Simulation summary

compound; symmetry; case; functional; remark; result; measured
Ga2Al2SbAs3; Fmm2; +1.8% shear strain between [001] and [010]; PET-OMat-S (machine-learned potential); -; "E_strain 1.209 meV atom⁻¹; shear stress 0.844 GPa"; -
GaB5N6; P-62m; -1.6% biaxial strain parallel to (11-20); rev-vdW-DF2; doubtful; CBM effective mass 0.99 m₀; -
HfSc2GeO7; Cmc2_1; -; PBE; doubtful; CBM effective mass 2.33 m₀; -
ordered ZnS0.4Se0.4Te0.2; R3m; -; RPBE; -; ΔE_f -0.59 eV per atom; -
KCsTe; F-43m; -; PBEsol; -; CBM effective mass 0.31 m₀; -
Pb2LaNbO6; C2/m; +1% biaxial strain in the (010) plane; PBE; -; atomic volume 16.1 Å³/atom; -
Al3Ag2Co; P3m1; nonmagnetic calculation; BLYP; -; calculated electronic band gap 0.00 eV; -
MgGaInO4; R3m; +0.5% [0001] uniaxial strain; PBEsol; doubtful; harmonic average of the effective mass of holes over crystal directions 2.801 m₀; -
Ni2NbHf; P4/mmm; P = 3 GPa; LDA; -; calculated electronic band gap 0.00 eV; -
FeSbO4; F222; +2.4% biaxial strain parallel to (100); HSE06; -; calculated electronic band gap 3.83 eV; -
Ti4NbN5; I4/mmm; -; PBEsol; -; ΔE_f -1.80 eV per atom; -
TaCu; Cmcm; -; PBEsol; -; calculated electronic band gap 0.00 eV; -
GeC; P6_3/mmc; -; rev-vdW-DF2; -; lowest zone-center optical phonon frequency (negative if imaginary) 25.87 1/cm; -
CuSO4; Pmn2_1; -; PBE; -; "ρ 3.354 g/cm3; ⟨d_NN⟩ 1.579 Å; a 5.258 Å; b 6.105 Å; unit-cell parameter c 4.922 Å; average distance from the Cu site to its 6 nearest neighbors 2.168 Å"; CuSO4 (chalcocyanite, Pnma): density = 3.902 g/cm³ (synthetic, from X-ray cell)
Sn6Mn3Fe3Sc; P6mm; -; SevenNet-0 (machine-learned potential); -; ΔE_f -0.15 eV per atom; -
ordered Sr0.5Ba0.5TiO3; P4/mmm; ε_biax = +2% in the (001) plane, all other strains zero; PBEsol; -; average in-plane normal stress (+ tensile, − compressive) 7.831 GPa; -
ZnIn2O4; Fd-3m; on the lattice of ZnGa2O4; PBE; -; CBM effective mass 0.24 m₀; -
ordered ScTe0.5Se0.5; P3m1; -; optB88-vdW; -; density of states within about 0.4 eV of the Fermi energy 0.601 states/eV per atom; -
ZrTi3O8; P-4m2; +1.2% biaxial strain in the (001) plane; GFN1-xTB (tight binding); -; atomic volume 11.0 Å³/atom; -
PtSnS4; P-3m1; ε_biax = +2.25% in the (0001) plane, all other strains zero; GW (G0W0@PBE); -; calculated minimum direct energy gap 1.814 eV; -
TaPb2ScO6; Imm2; ordered Pmm2 structure with 100% unlike-atom pairs; r²SCAN; doubtful: it includes the strain energy of another functional's geometry; ΔE_f -2.66 eV per atom; -
Al4NPAs2; Cm; +1.5% biaxial strain parallel to (001); MACE-MPA-0 (machine-learned potential); -; atomic volume 19.1 Å³/atom; -
NiMnCoFe3; P4mm; -; PBEsol; doubtful; atomic volume 10.5 Å³/atom; -
ordered NbSb0.25As0.25P0.5; Pc; -; PBEsol; -; atomic volume 17.2 Å³/atom; -
ordered Si1.5Ge0.5C; Pmm2; -; PET-OMat-S (machine-learned potential); -; atomic volume 13.4 Å³/atom; -
Al6Ni5Co; P2/m; -1.6% biaxial strain parallel to (001); MACE-MPA-0 (machine-learned potential); -; atomic volume 11.8 Å³/atom; -
SnCdSbCl; Amm2; -; PBEsol; -; "ρ 6.366 g/cm3; ⟨d_NN⟩ 2.960 Å; a 3.493 Å; b 4.784 Å; unit-cell parameter c 12.12 Å; average distance from the Cd site to its 11 nearest neighbors 3.288 Å"; -
AlCuAg; Imm2; -; MACE-MPA-0 (machine-learned potential); doubtful; atomic volume 14.7 Å³/atom; -
GaAl2N3; Immm; +2% biaxial strain in the (001) plane; SevenNet-l3i5+D3(BJ) (machine-learned potential); -; "E_strain 12.00 meV atom⁻¹; average in-plane normal stress (+ tensile, − compressive) 10.85 GPa"; -
TiSiO4; P2/c; -; PBEsol; doubtful; CBM effective mass 2.11 m₀; -
ZnCd5Se6; R3; -; TPSS; -; atomic volume 28.5 Å³/atom; -
Te2As2S; C2/m; +2.4% biaxial strain parallel to (100); LDA; -; atomic volume 25.3 Å³/atom; -